Simulation summary

compound & case & theory & remark & result \\
\hline
HF attack, with H₃O⁺, on the Si-Si bond of Si(OH)F-Si in water, at an edge site of a ten-atom Si cluster capped with H that models a Si(100) surface & 3 additional explicit waters, 1 M preassociated etchant, second alternative path, associative mechanism & LC-ωPBE-D3(BJ)/SMD//B3LYP-D4 & this method missed its lab check & Gibbs energy barrier at 25 °C (largest rise from the reactants or any minimum reached first) 111.3 kJ/mol \\
single W adatom on Ru(1 ML, pseudomorphic)/Ta(110) & - & RPBE & not checked against measurements; a lower site may have been missed; the adatom is metastable, as it's lower once it enters or rearranges the surface; it may sink or react before it hops; the adatom is partly embedded, or the surface buckles under it; the clean slab's structure differs between functionals; the added element's arrangement is assumed & hopping diffusion barrier in the easiest direction 0.504 eV \\
anatase TiO₂ (I41/amd) containing 9.1×10²⁰ cm⁻³ substitutional W on Ti sites (3.12% site fraction) & neutral dopants in a periodic supercell, undoped r2SCAN lattice parameters, without SOC & TASK on r2SCAN geometries & the same calculation in HSE06 missed its lab check & calculated change in the band gap (undoped host with as many electrons in jellium) 0.100 eV; optical effective mass (undoped host with as many electrons in jellium) 1.13 m_e; unscreened plasma energy (undoped host with as many electrons in jellium) 1.50 eV \\
Hf-O bond of Hf(OH)₃-OTi(OH)₃ (model cluster of doped or mixed HfO₂) cleaved in water by H₃PO₄ & 3 extra explicit H2O, [etchant] = 1 M, incoming ligand coordinates to the metal first & LC-ωPBE-D3(BJ)/SMD//B3LYP-D4 & this method missed its lab check; the metal has fewer neighbors than in many solids, so may react far more easily than its film; the metal may hold too few waters; ωB97M-V's barriers on metals are below measured ones; forms with a further bridge, which can be much lower, were left out & Gibbs energy barrier at 25 °C (largest rise from the reactants or any minimum reached first) 63.6 kJ/mol; log10 of the Eyring rate per bond in s⁻¹ (25 °C, 1 mol/L of etchant) 1.7 \\